Simulation summary

Formula	Space group	Method	Mixing enthalpy with respect to F$\bar{4}$3m TiPtGe and F$\bar{4}$3m TiPdGe [meV/atom]
Ti2PdPtGe2	P-4m2	PET-OMat-S (machine-learned potential)	1.032